Simulation summary

orthorhombic Al2N3Y (space group Cmc21) was studied in r2SCAN, where its theoretical non-polar reference's band gap equals 1.40 eV.